MgHfNi4 (F-43m, no. 216) | r2SCAN meta-GGA | Poisson's ratio (Hill average) 0.300 | longitudinal speed of sound in a polycrystal 5.457 km/s | transverse speed of sound in a polycrystal 2.917 km/s | elastic Debye temperature 412.8 K
Mn2SeTe (Pmmn, no. 59), (001) biaxial strain, ε = +1% | GGA-PBEsol (remark: not the ground state) | net magnetic moment 2.12 μB per atom
VNiSi (Pnma, no. 62), (010) biaxial strain, ε = -3% | DFT-LDA | density of states within about 0.4 eV of the Fermi level 0.835 states/eV per atom
C4H10N2O2 (Pnma), +1.6% biaxial strain in the (100) plane | r2SCAN+D3(BJ) | mean electron effective mass 2.32 electron masses